Computed values

compound, case, theory, result
second intermediate in the aqueous cleavage of the Si-N bond of Si(NHSiH3)(NH2)2-NH2 (a cluster model of silicon nitride) by water, "3 further explicit waters, in pure water, associative path; at this point: adduct", B3LYP-D4/C-PCM, silicon–nitrogen separation along the bond to the leaving group 2.004 Å; new Si–O bond length 1.649 Å; new bond–leaving group bond angle 87 degrees
"first transition state in the aqueous cleavage of the Si-N bond of Si(NH2)-NH at a corner of the cage Si4(NH)6, whose other corners bear H (a cluster model of silicon nitride) by HF2⁻", "3 further explicit waters, etchant at 1 mol/L, associative path; at this point: Si-F forms", B3LYP-D4/C-PCM, "silicon–nitrogen separation along the bond to the leaving group 1.773 Å; imaginary frequency (absolute value) 146 cm⁻¹; silicon–fluorine separation along the forming bond 2.296 Å; ∠(forming bond, bond to LG) 171 degrees"